Q: What does r²SCAN+rVV10//rev-vdW-DF2 give for the fragmentation of surface-bound MoO2(NH3) into surface-bound MoO2 and NH3 on the (001) face of beta-Mo2N terminated by molybdenum and nitrogen (remark: the same calculation in rev-vdW-DF2 missed its lab check)?
A: The activation energy from the adsorbed reactant is 0.69 eV.

Task: estimate the vdW-DF2 result for NH on a distorted clean cubic TaN(100) surface (coverage 0.65 × 10¹⁴ cm⁻², molecular state) (remark: the thin slab distorts; the surface is metastable, as it has a lower form).
Answer: shortest bond length between an N atom of the adsorbate and an Ta atom of the surface 1.79 Å

Q: What does transition-state theory on r²SCAN+rVV10 give for the reaction [C2H5O]* + MoO2Cl2 → Cl* + [C2H5O]MoO2Cl at a full inhibitor layer of ethanol (bound by EtOH + OH* → C2H5O* + H2O; 5.9 per nm²) on OH-terminated amorphous HfO2 (6.7 OH nm⁻²) (1.19 nm² periodic slab, gas held at 10 Pa) (remark: not checked against measurements; from a constrained structure, not a true saddle; in the adsorbed product the ligand only bridges to the surface; one patch of a glass that a learned potential made; the constraint may raise the top; with estimated vibrations)?
A: The log10 k_r (reverse reaction, k_r in s⁻¹) at 400 °C is 12.5.

Q: What does DFT-r2SCAN give for the H_i–H_i center in indium(III) phosphide (charge 0, atom: In with 4 P at 2.54 to 2.59 Å, 2.4 Å from the defect)?
A: The ground-state Bader charge of In is 0.84 e and the Δq_Bader(In) relative to the pristine bulk is 0.02 e.

Task: estimate the rev-vdW-DF2 result for C2 on Al/Sc-terminated Al3Sc(111) with 13.8 preadsorbed Al atoms/nm² (supercell area of 1.16 nm²).
Answer: closest C(ads)–Al(surf) contact 1.95 Å, closest C(ads)–Sc(surf) contact 2.26 Å and d_C–C of the adsorbed species 1.55 Å

Q: What does r²SCAN+rVV10 give for the reaction MoCl5 → MoCl4* + Cl* at a full inhibitor layer of butylphosphonic acid (bound by BuPO3H2 → PC4H10O3* + ½ H2; 5.4 per nm²), less one molecule per cell, on clean (111) surface of copper (surface cell area 1.48 nm²) (remark: not checked against measurements; the inhibitors move aside, over an unknown barrier; the reference layer relaxed to a lower form)?
A: The adsorbed-product state energy with respect to the isolated reactants is -1.82 eV.

Task: estimate the transition-state theory on rev-vdW-DF2//r²SCAN+rVV10 result for hexafluoroacetylacetone (enol) adsorbed on clean (110) surface of molybdenum (surface cell area 1.12 nm²) (remark: this method missed its lab check on desorption).
Answer: k_B T² d ln k_des/dT for molecular desorption at 250 °C 3.12 eV, log10 k_des (k_des in s⁻¹) for desorption of the intact molecule at 150 °C -17.7, log10 k_des (k_des in s⁻¹) for desorption of the intact molecule at 250 °C -10.5, log10 k_des (k_des in s⁻¹) for desorption of the intact molecule at 350 °C -5.7 and log10 k_des (k_des in s⁻¹) for desorption of the intact molecule at 450 °C -2.3

Q: What does RPBE//r²SCAN+rVV10 give for the reaction 1/2 N2(g) → N(surface) on Al(111) + 14.5 N/nm² (adsorbed on the bare surface) (0.83 nm² supercell) (remark: r2SCAN+rVV10 missed its lab check; a rebuilt layer, which a real surface needn't reach)?
A: The mean energy change of the reaction on going from zero to this coverage is -1.44 eV and the ΔE_r averaged over the coverage interval starting at 10.9 nm⁻² and ending at this coverage is -1.88 eV.

Task: estimate the ωB97M-V without VV10//ωB97X-D3(BJ) result for gaseous W(CO)4 (name: tetracarbonyltungsten) (remark: not checked against measurements).
Answer: α_iso (static, electronic) 16.7 Å³

Task: estimate the a collision-limit estimate on ωB97M-V//PBE0-D3(BJ) result for the gas-phase reaction Sr(allyl)2 → Sr(allyl) + allyl (remark: not checked against measurements).
Answer: log10 of the upper-bound first-order rate constant (s⁻¹) in the high-pressure limit at 200 °C -8.1, log10 of the upper-bound first-order rate constant (s⁻¹) in the high-pressure limit at 300 °C -3.4 and log10 of the upper-bound first-order rate constant (s⁻¹) in the high-pressure limit at 400 °C -0.1

Task: estimate the transition-state theory on r²SCAN+rVV10 result for trimethylaluminium adsorbed on OH-terminated amorphous SiO2 (4.1 OH nm⁻²) (surface cell area 1.45 nm²) (remark: not checked against measurements; one patch of a glass that a learned potential made; the slab has a lower form).
Answer: k_B T² d ln k_des/dT for molecular desorption at 250 °C 1.05 eV, log10 of the pre-exponential factor for molecular desorption in s⁻¹ at 250 °C 18.2, log10 k_des (k_des in s⁻¹) for desorption of the intact molecule at 150 °C 5.7, log10 k_des (k_des in s⁻¹) for desorption of the intact molecule at 250 °C 8.1, log10 k_des (k_des in s⁻¹) for desorption of the intact molecule at 350 °C 9.7 and log10 k_des (k_des in s⁻¹) for desorption of the intact molecule at 450 °C 10.8

Task: estimate the LDA + Kubo-Greenwood on PBEsol geometries result for random substitution of aluminum by hafnium in Al3Hf in I4/mmm, no. 139 (DO22 structure, 6.2 defects/100 lattice sites = 8% of Al positions, stationary atoms, avg. over all directions) (remark: not checked against measurements; spin-orbit coupling, which is left out, would probably raise it).
Answer: electrical resistivity in the T → 0 limit 145 uOhm cm and ratio of residual resistivity ρ_0 to defect content 23 μΩ cm per % of sites